Simulation summary

Task: estimate the r2SCAN meta-GGA result for Rh2AuIn (P4/mmm).
Answer: asymmetry parameter η of the Rh EFG tensor 0.03, V_zz at the Au nucleus 2.92 ×10²¹ V/m², asymmetry parameter η of the Au EFG tensor 0.00, magnitude of the Au quadrupole coupling constant 38.6 MHz and highest nuclear quadrupole resonance frequency of gold 19.3 MHz

Q: What does r2SCAN + SOC give for Hf6CrAs2 (P-62m)?
A: The magnetocrystalline anisotropy energy per unit volume is 0.39 MJ/m³ and the magnetic anisotropy energy (MAE) is 0.42 meV per magnetic atom.

Task: estimate the r2SCAN with HSE06 band edges result for a Sm/Cd2SeTe (001) Schottky contact (remark: this method failed a lab check: a barrier's change between two contacts on one III–V crystal; this method failed a lab check: a barrier's change between two nitrides or other such compounds on Si or Ge; 4f levels left out).
Answer: Schottky barrier to the conduction band -0.01 eV and Schottky barrier to the valence band 1.10 eV

Q: What does r2SCAN meta-GGA give for Ti3W(PO4)6 (R3) (temp. 300 K)?
A: The wavenumber below which modes carry 50% of the heat in a polycrystal with 100 nm grains is 90 cm-1 and the wavenumber below which modes carry 90% of the heat in a polycrystal with 100 nm grains is 330 cm-1.

Task: estimate the HSE06 + SOC result for holes in the valence band of Cu2O (cuprous oxide) (P2_1/m).
Answer: S (600 K, doping 1e+18 cm⁻³) 150 μV K⁻¹, S (600 K, doping 1e+19 cm⁻³) 321 μV K⁻¹, S (600 K, doping 1e+20 cm⁻³) 155 μV K⁻¹ and S (600 K, doping 1e+21 cm⁻³) 71 μV K⁻¹

Task: estimate the r2SCAN meta-GGA result for a-Fe72Nb11Si9B8 (remark: a learned potential made the glass; the density missed its lab check).
Answer: Young's modulus E 136.796 GPa, mean coordination by solid-angle shells 12.216 and mean bond length by solid-angle shells 2.578 Å

Task: estimate the r2SCAN meta-GGA result for MgNiAu2 (P4/mmm).
Answer: V_zz at the Au nucleus -13.1 ×10²¹ V/m², asymmetry parameter η of the Au EFG tensor 0.65, magnitude of the Au quadrupole coupling constant 174 MHz and highest nuclear quadrupole resonance frequency of gold 92.7 MHz

Q: What does r2SCAN+rVV10 give for NaAg2IrCl8 (P2/m)?
A: The N(E_F) including spin-orbit coupling is 0.49 per eV per atom.

Q: What does r2SCAN meta-GGA give for Zr3NiRhAuAl3 (P-6)?
A: The magnitude of the Au quadrupole coupling constant is 284 MHz and the highest nuclear quadrupole resonance frequency of gold is 142 MHz.

Q: What does r2SCAN with HSE06 band edges give for a Ru/AlGaN2 (10-10) Schottky contact (remark: this method failed its lab check)?
A: The Schottky barrier to the valence band is 2.00 eV.

Task: estimate the r2SCAN+U shifted to the HSE06 gap result for Ba5V5O14 (C2/m).
Answer: calculated energy difference ΔE (absorption onset minus band gap) 0.05 eV, α_dir(589 nm) 22 per μm and ideal PCE at 0.5 μm absorber thickness (direct transitions only) 29.5 %

Q: What does r2SCAN meta-GGA give for Os-189 Mossbauer data on LiSr2OsN4 (P2_1/m)?
A: The Os quadrupole interaction eQV_zz is -11.41 mm/s, the V_zz at the Os nucleus is -16.0 ×10²¹ V/m² and the asymmetry parameter η of the Os EFG tensor is 0.36.

Q: What does r2SCAN meta-GGA give for BaPtAl (Pnma)?
A: The V_zz at the Pt nucleus is 9.06 ×10²¹ V/m² and the asymmetry parameter η of the Pt EFG tensor is 0.21.

Q: What does r2SCAN+rVV10 give for Au-197 Mossbauer data on AuAlTe2 (P4_2/m)?
A: The QS(Au) is -5.10 mm/s, the V_zz at the Au nucleus is -47.9 ×10²¹ V/m² and the asymmetry parameter η of the Au EFG tensor is 0.15.

Task: estimate the r2SCAN meta-GGA result for BaSr2LaIr (P4/mmm).
Answer: V_zz at the Ba nucleus 0.39 ×10²¹ V/m², asymmetry parameter η of the Ba EFG tensor 0.00, magnitude of the Ba quadrupole coupling constant 2.24 MHz, highest nuclear quadrupole resonance frequency of barium 1.12 MHz and asymmetry parameter η of the Sr EFG tensor 0.18

Q: What does r2SCAN meta-GGA give for the 193Ir Mössbauer spectrum of Y4Ir2Zn (R-3m)?
A: The QS(Ir) is 0.02 mm/s.